When a 6-cation-layer (0001) free-standing slab of La2O3 in the hexagonal P-3m1 phase (2×2 surface cell of 53 Å² with 1 Y on La sites in the second cation layer from the surface, unterminated, Miller indices referred to a 3.9 × 3.9 × 6.1 Å cell) is calculated with PBEsol on r2SCAN+rVV10 geometries (remark: the same calculation in r2SCAN+rVV10 missed its lab check), the energy change on moving Y from the middle of the film to this layer (negative if favorable) is -0.162 eV per Y.
We ran LDA on r2SCAN+rVV10 geometries on an unsupported 6-cation-layer (100) slab cleaved from ferroelectric o-ZrO2 (Pca21) (polar axis c, 1×2 cell, bare, 1 Y for Zr and 1 interstitial H per 51 Å² cell, dopants in the second cation layer) (remark: the same calculation in r2SCAN+rVV10 missed its lab check; the doped film is only metastable; includes a move of the H to the surface; the doped film is only metastable with the dopants in the middle) and found that its energy change on moving Y from the middle of the film to this layer (negative if favorable) is -0.977 eV per Y.